First-principles data

formula, space group, case, functional, remark, ΔEf [eV]
Ca3Ni8In, R3m, "neutral Ni vacancy (site 3 of 4), 36-atom cell, from the pure elements", hybrid DFT (HSE06), doubtful: it includes the strain energy of another functional's geometry, 1.22
Ba₄Ag₃Cu, Pmm2, "neutral interstitial carbon atom, 32-atom cell, from the pure elements", hybrid DFT (HSE06), doubtful: it includes the strain energy of another functional's geometry, 2.10
Zn₂In₂S₅, -, "neutral zinc-site vacancy (site 1 of 2) in a sheet, 36-atom cell, from the pure elements", DFT (r2SCAN), "doubtful: the cell, or its vacuum, may be too small for this result", 2.62
Ca₂RhPt₃, R-3m, "neutral platinum-site vacancy, 24-atom cell, from the pure elements", DFT (PBEsol), -, 2.60